Computed values

hydroxylated monoclinic ZrO2(-111), with 4.5 bridging OH per nm², surface O atom (bonded to 3 Zr, and to B of the adsorbate; 0.8 Å below the adsorbate-free surface's top heavy atom) beside intact adsorbed BCl3, coverage 0.75 per nm² | r2SCAN on r2SCAN+rVV10 geometries (remark: a bond of the surface opens) | net Bader charge of the oxygen atom in the ground state: -1.54 e | final-state partial charge on O from Bader analysis, including the charge of the core hole: -0.92 e
amorphous indium-gallium oxide (1:2 In:Ga), In atom (bonded to 5 O; 3.31 Å from the defect) at an O vacancy (charge 0; the missing O was bonded to 3 Ga; nearest metals Ga at 1.6 Å, Ga at 2.0 Å, Ga at 2.1 Å, In at 3.3 Å and Ga at 3.4 Å) | r²SCAN (remark: such values missed their lab check, which had only other elements; a learned potential made the glass; includes a lasting rearrangement of the glass) | nuclear quadrupole interaction constant C_Q(¹¹⁵In): 333 MHz | quadrupolar asymmetry: 0.62